Calculated properties

L21 MnCo₂Al, +0.8% (001) biaxial strain by MACE-MPA-0 (machine-learned potential) (remark: without LO-TO splitting) → top zone-centre optical mode 323 1/cm
cesium hexafluoroosmate(V) in R-3 by hybrid DFT (HSE06) (remark: without LO-TO splitting) → top zone-centre optical mode 692 1/cm
Cs2 Se3 Ti1 in Cmcm, -2% (010) biaxial strain by DFT (r2SCAN) (remark: without LO-TO splitting) → top zone-centre optical mode 352 1/cm
As1 Br1 Mg1 Se2 in C2/m by PET-OMat-S (machine-learned potential) (remark: without LO-TO splitting) → top zone-centre optical mode 281 1/cm